{"compound": "Ga5N2PAs2", "space_group": "R3m", "method": "HSE06", "average volume per atom [Å³/atom]": 18}
{"compound": "inverse Heusler Fe2CoSi", "space_group": "F-43m", "system": "-0.75% biaxial strain in the (001) plane", "method": "r²SCAN", "average volume per atom [Å³/atom]": 11}
{"compound": "YCu₆Sb", "space_group": "P4/mmm, tetragonal", "method": "MACE-MPA-0 (machine-learned potential)", "average volume per atom [Å³/atom]": 15}
{"compound": "Cu3AuZn4", "space_group": "P4/mmm", "method": "r²SCAN", "average volume per atom [Å³/atom]": 13}